DFT results

According to PET-MAD-S 1.6 (machine-learned potential), orthorhombic ordered CdS$_{0.25}$Te$_{0.75}$ in Pmm2 has a shear modulus (Hill average) of 13.08 GPa, a Young's modulus (Hill average) of 35.52 GPa, a Poisson's ratio (Hill average) of 0.358, a longitudinal speed of sound in a polycrystal of 3.270 km/s, a transverse speed of sound in a polycrystal of 1.539 km/s and an elastic Debye temperature of 161.6 K.
At the PBEsol level, orthorhombic NaH$_2$I in Pmmn shows a mean electron mass of 0.38 electron masses.
According to r2SCAN+SOC, tetragonal Ga$_3$B$_2$Bi$_5$ in I-4m2 has a density of states within about 0.2 eV of the Fermi level of 0.119 states/eV per atom.
At the PBEsol+D3 level, tetragonal CdMg$_4$S$_4$Se in I-4m2 (biaxially strained by -4.5% in the (110) plane) shows a volume of 22.7 Å³ per atom.
According to r²SCAN, cubic Pb$_2$ScNbO$_6$ in Fm-3m (cell parameters taken from Pb$_2$AlNbO$_6$) (remark: without LO-TO splitting) has a top optical phonon of 970 cm⁻¹.
According to HSE06, tetragonal HfPd$_2$Al in I4/mmm (remark: doubtful: it includes the strain energy of another functional's geometry) has an energy of formation of -0.97 eV per atom.
At the r²SCAN level, orthorhombic Rb$_2$PtTe$_2$ in Immm shows a volume of 35.4 Å³ per atom.
At the r²SCAN level, tetragonal Ti$_3$Ir$_2$Pt in P4/mmm (biaxially strained by +2.4% in the (001) plane) shows a lattice constant a of 2.957 Å, a lattice constant c of 10.51 Å, a density of 13.06 g/cm³, a mean distance to the nearest neighbour of 2.710 Å, a shortest distance from Pt to its first shell of neighbours of 2.789 Å and a longest distance from Pt to its first shell of neighbours of 2.957 Å.
According to PBEsol, cubic Gd$_3$GaO in Pm-3m (-1.2% [001] uniaxial strain) (remark: not the ground state) has a density of states within about 0.2 eV of the Fermi level of 1.000 states/eV per atom, a spin polarisation near the Fermi level of -50.65 %, a largest spin moment on one atom of 6.895 μB, an energy relative to the unstrained cell of 1.472 meV/atom and a uniaxial stress, positive in tension of -1.979 GPa.
According to HSE06, La3O4Br in P4/mmm has a calculated smallest direct gap of 4.204 eV.
At the PBEsol level, cubic LiAg$_3$ZrSe$_4$ in P-43m shows a lowest optical phonon at the zone centre (negative if imaginary) of 37.22 cm⁻¹, a mean electronic relative permittivity of 6.497, a long-wavelength refractive index (mean over directions) of 2.549 and a birefringence (extraordinary less ordinary index) of 0.000.
At the PBEsol level, trigonal Ag$_3$CuAl$_2$ in P3m1 shows a bulk modulus of 111 GPa.
At the r2SCAN+SOC level, cubic WO$_2$ in Fm-3m shows a density of states within about 0.2 eV of the Fermi level of 1.381 states/eV per atom.
At the LDA level, CuRh2Al in Fm-3m shows a lowest optical phonon at the zone centre (negative if imaginary) of 186.8 cm⁻¹.
At the DD-PBE0 level, trigonal PbTiTeO$_6$ in P312 shows a calculated smallest direct gap of 3.179 eV.
According to r²SCAN, Hf2PdPt3 in P4mm (on the lattice of Hf2PdAu3) has a mean distance to the nearest neighbour of 2.793 Å and a mean distance from the Pt site to its 10 nearest neighbours of 2.888 Å.
At the vdW-DF2 level, trigonal ordered GaTe$_{0.25}$S$_{0.75}$ in P3m1 (remark: without LO-TO splitting) shows a top optical phonon of 297 cm⁻¹.
According to r²SCAN, tetragonal Tl$_2$AsF$_5$ in I4mm (remark: without LO-TO splitting) has a top optical phonon of 606 cm⁻¹.
At the PET-OMat-S (machine-learned potential) level, tetragonal NbW$_2$Au$_3$ in P4/mmm shows a lowest optical phonon at the zone centre (negative if imaginary) of 57.09 cm⁻¹.
At the HSE06 level, orthorhombic In$_3$Al$_2$P$_3$As$_2$ in Imm2 (biaxially strained by +1% in the (001) plane) shows a longest distance from P to its first shell of neighbours of 2.560 Å and a strain normal to the (001) plane of -1.061 %.
According to PBEsol, tetragonal KAuH$_3$ in I4/mmm has an elastic constant C33 of 44.95 GPa, an elastic constant C44 of 16.31 GPa, a Poisson's ratio (Hill average) of 0.215, a longitudinal speed of sound in a polycrystal of 2.651 km/s, a transverse speed of sound in a polycrystal of 1.598 km/s and an elastic Debye temperature of 221.0 K.
At the PBEsol level, Pt3Al in Pm-3m (+1.6% biaxial strain in the (110) plane) shows a density of states within about 0.2 eV of the Fermi level of 0.674 states/eV per atom, a mean Fermi velocity of 3.820 10⁵ m/s, an energy relative to the unstrained cell of 10.02 meV/atom and a mean in-plane stress, positive in tension of 6.745 GPa.
According to MACE-MPA-0 (machine-learned potential), tetragonal AgIn$_2$PS$_2$ in I-4m2 has a shear modulus (Hill average) of 16.55 GPa, a Young's modulus (Hill average) of 45.13 GPa, an elastic constant C11 of 88.23 GPa, an elastic constant C12 of 30.36 GPa, an elastic constant C13 of 48.28 GPa and an elastic constant C33 of 65.85 GPa.
According to HSE06, trigonal BaCaZn$_2$Cd$_2$ in P-3m1 has an energy of formation of -0.28 eV per atom.